Calculated properties

We ran r²SCAN+rVV10 on CuGe2TiO5 (space group P3m1) and found that its calculated Eg is 0.0 eV.
When Hf₃SnO₈ (space group Immm, No. 71) is calculated with DFT-PBEsol, the calculated Eg is 2.7 eV.